DFT results

wurtzite-type Zn0.67Mg0.33O containing Zr at 2.08% of cation sites and charge-balancing cation vacancies at 2.08% of cation sites, no applied stress, one quasirandom Zn30Mg16ZrO48 supercell, lowest-energy route found for polarity inversion of 48 f.u., path unconstrained
functional: r2SCAN+rVV10
remark: not checked against measurements
barrier height for polarization switching: 23.5 meV per formula unit

elementary step *CO → *C + *O on Mo(321) in the presence of 9.0 preadsorbed CO per nm², A = 1.11 nm²
functional: RPBE//rev-vdW-DF2
remark: the layer has a lower arrangement that the search missed; the surface itself rearranges; counts from the reactant's rearranged layer; the search may have missed a lower arrangement of the layer; any barrier to entering the layer is left out; no saddle was found on the path
top of the proposed energy profile, with the gas-phase reactant as the zero of energy: -0.69 eV